PBE run on Ba₂CaWS₆ [I4/m], -3% biaxial strain in the (001) plane, other dimensions held finished: energy relative to the unstrained structure = 18.21 meV per atom, average in-plane stress (tensile positive) = -4.124 GPa
MACE-MPA-0 (machine-learned potential) run on Sc5InN6 [P2/m], +2% uniaxial strain along [010], other dimensions held finished: energy relative to the unstrained structure = 5.643 meV per atom, uniaxial tensile stress (negative in compression) = 7.580 GPa
PBE run on Ir₃Ni₃Cd₈ [C2/m], +2.4% biaxial strain in the (010) plane, other dimensions held (remark: doubtful) finished: energy relative to the unstrained structure = 12.02 meV per atom
PET-OMAD-S (machine-learned potential) run on ordered SnS₀.₂Te₀.₈ [I4/mmm], -0.5% biaxial strain in the (001) plane finished: energy relative to the unstrained structure = 0.620 meV per atom, average in-plane stress (tensile positive) = -0.667 GPa
GFN1-xTB (tight binding) run on In₃Ga₂AlP₆ [Cm], -1% uniaxial strain along [100] finished: energy relative to the unstrained structure = 0.773 meV per atom, uniaxial tensile stress (negative in compression) = -1.035 GPa
PBE run on wurtzite InP [P63mc], +1.6% uniaxial strain along [1-100] finished: energy relative to the unstrained structure = 1.734 meV per atom, uniaxial tensile stress (negative in compression) = 1.363 GPa
PET-OMat-S (machine-learned potential) run on B20 MnSi [P2₁3], +3% uniaxial strain along [110] finished: energy relative to the unstrained structure = 9.080 meV per atom, uniaxial tensile stress (negative in compression) = 8.154 GPa
PET-OMat-S (machine-learned potential) run on IrCo₂ [Immm], +4.5% biaxial strain in the (010) plane, other dimensions held finished: energy relative to the unstrained structure = 48.97 meV per atom, average in-plane stress (tensile positive) = 14.05 GPa
GFN1-xTB (tight binding) run on ZnIn₆GeN₈ [P3m1], +2.25% shear strain between [1-100] and [0001] finished: energy relative to the unstrained structure = 0.587 meV per atom, shearing stress = 0.510 GPa
rSCAN run on Te [Pm-3m], -3% uniaxial strain along [110], other dimensions held (remark: doubtful) finished: energy relative to the unstrained structure = 7.168 meV per atom
PBE run on BaHgO₂ [R-3m], +0.8% uniaxial strain along [1-100] finished: energy relative to the unstrained structure = 0.153 meV per atom, uniaxial tensile stress (negative in compression) = 0.334 GPa
optB88-vdW run on InBi [F-43m], -0.8% biaxial strain in the (110) plane finished: energy relative to the unstrained structure = 0.739 meV per atom, average in-plane stress (tensile positive) = -0.388 GPa
SevenNet-l3i5 (machine-learned potential) run on Ba₃Ti₂SnO₉ [Cmm2], +1.2% uniaxial strain along [010] finished: energy relative to the unstrained structure = 1.436 meV per atom, uniaxial tensile stress (negative in compression) = 2.762 GPa
rigid-ion Morse (force field) run on BaSrTi2O6 [Fm-3m], +4.5% shear strain between [110] and [001] finished: energy relative to the unstrained structure = 10.12 meV per atom, shearing stress = 5.782 GPa
LDA run on SnGeSb₂Te₅ [Cm], +1% biaxial strain in the (010) plane finished: energy relative to the unstrained structure = 1.624 meV per atom, average in-plane stress (tensile positive) = 0.821 GPa
CHGNet 0.3.0+D3(BJ) (machine-learned potential) run on BaSrHf₂O₆ [P4/mmm], +0.5% uniaxial strain along [001] finished: energy relative to the unstrained structure = 0.272 meV per atom, uniaxial tensile stress (negative in compression) = 1.246 GPa
Stillinger-Weber (force field) run on Cd4HgTe5 [R3m], -1.6% biaxial strain in the (0001) plane finished: energy relative to the unstrained structure = 4.358 meV per atom, average in-plane stress (tensile positive) = -1.310 GPa
PET-MAD-S 1.6 (machine-learned potential) run on SnSi3 [P3m1], +2.4% uniaxial strain along [1-100] finished: energy relative to the unstrained structure = 4.333 meV per atom, uniaxial tensile stress (negative in compression) = 2.508 GPa
PET-OMAD-S (machine-learned potential) run on ordered Cd₀.₇₅Zn₀.₂₅S [P3m1], +1.2% biaxial strain in the (0001) plane finished: energy relative to the unstrained structure = 2.011 meV per atom, average in-plane stress (tensile positive) = 1.141 GPa
MACE-MPA-0+D3(BJ) (machine-learned potential) run on ordered Hf₀.₅Zr₀.₅O₂ [P-4m2], +3.6% biaxial strain in the (001) plane finished: energy relative to the unstrained structure = 48.50 meV per atom, average in-plane stress (tensile positive) = 18.13 GPa
r²SCAN run on double perovskite Cs2AgInF6 [Fm-3m], +1.5% uniaxial strain along [001] finished: energy relative to the unstrained structure = 0.415 meV per atom, uniaxial tensile stress (negative in compression) = 0.637 GPa
PBE+D3(BJ) run on Au₂WS₄ [P-42m], +3% uniaxial strain along [110] finished: energy relative to the unstrained structure = 2.958 meV per atom, uniaxial tensile stress (negative in compression) = 1.361 GPa
rigid-ion Morse (force field) run on Ba₂SrTi₃O₉ [P-3m1], -3% uniaxial strain along [11-20] finished: energy relative to the unstrained structure = 9.091 meV per atom, uniaxial tensile stress (negative in compression) = -7.900 GPa
MACE-MPA-0 (machine-learned potential) run on ordered W₀.₁₂₅Mo₀.₈₇₅N [P2/m], +1% uniaxial strain along [100] finished: energy relative to the unstrained structure = 1.617 meV per atom, uniaxial tensile stress (negative in compression) = 5.179 GPa
PET-OMat-S (machine-learned potential) run on Sr₂H₃I [P-3m1], -2% uniaxial strain along [1-100] finished: energy relative to the unstrained structure = 1.185 meV per atom, uniaxial tensile stress (negative in compression) = -1.078 GPa
PBE run on Zn₅SSe₂Te₂ [R3m], +2.4% uniaxial strain along [11-20], other dimensions held finished: energy relative to the unstrained structure = 3.564 meV per atom, uniaxial tensile stress (negative in compression) = 2.004 GPa
MACE-MPA-0 (machine-learned potential) run on Co₂NiSn₂S₂ [C2/m], -1.5% biaxial strain in the (001) plane finished: energy relative to the unstrained structure = 4.295 meV per atom, average in-plane stress (tensile positive) = -3.008 GPa
MACE-MPA-0 (machine-learned potential) run on MgSnCSe [R3m], -0.8% uniaxial strain along [11-20] finished: energy relative to the unstrained structure = 0.367 meV per atom, uniaxial tensile stress (negative in compression) = -0.679 GPa
rigid-ion Morse (force field) run on ordered Ge₀.₅Si₀.₅O₂ [Cmmm], +3% shear strain between [001] and [010] finished: energy relative to the unstrained structure = 2.232 meV per atom, shearing stress = 2.728 GPa
PBEsol run on ordered Ge₁.₅Si₁.₅N₄ [P-6], +1% uniaxial strain along [0001], other dimensions held finished: energy relative to the unstrained structure = 1.609 meV per atom, uniaxial tensile stress (negative in compression) = 4.543 GPa
PET-OMAD-S+D3(BJ) (machine-learned potential) run on HfTi3O8 [P2], +3% biaxial strain in the (001) plane, other dimensions held finished: energy relative to the unstrained structure = 25.74 meV per atom, average in-plane stress (tensile positive) = 12.30 GPa
PBE run on ordered Hf₀.₇₅Zr₀.₂₅O₂ [I-42m], -1.5% biaxial strain in the (100) plane (remark: doubtful) finished: energy relative to the unstrained structure = 6.849 meV per atom